First-principles data

Crystal & Symmetry & Theory & Result \\
\hline
monoclinic palladium gold antimonide (Pd$_6$Au$_2$Sb) & C2/m & r²SCAN & ħω_p 3.91 eV; v$_F$,rms 4.19 ×10⁵ m/s; bulk resistivity × electron mean free path 15.1 ×10⁻¹⁶ Ω m²; minimum plasma frequency 3.61 eV; maximum plasma frequency 4.27 eV; resistivity scaling figure of merit ρλ for the best axis 13.2 ×10⁻¹⁶ Ω m² \\
trigonal mercury arsenide (HgAs$_2$) & P-3m1 & r2SCAN+rVV10 shifted to the HSE06 gap & calculated onset–gap separation (E$_{onset}$ − E$_{gap}$) 1.24 eV; optical absorption edge at 10 μm⁻¹ (direct transitions only) 1.81 eV; α at 589 nm (direct transitions only) 31 per μm; ideal solar cell efficiency η (thickness L = 0.5 μm, direct absorption) 3.2 % \\
monoclinic calcium iron germanide (Ca$_3$Fe$_2$Ge$_4$) & C2/m & r²SCAN & incompressibility 60 GPa \\
tetragonal ytterbium chromium manganese phosphide (YbCrMnP$_2$) & I-4m2 & r²SCAN & unscreened free-carrier plasma energy ħω_p 2.02 eV; lowest plasmon energy 18.09 eV; solar absorptivity of the opaque material 54 %; luminous transmittance of a 10 nm thick film 32 %; hyperbolic spectral bandwidth Δ(ħω) 0.00 eV; average interband contribution to Im(ε) in the 800–2500 nm range 22 \\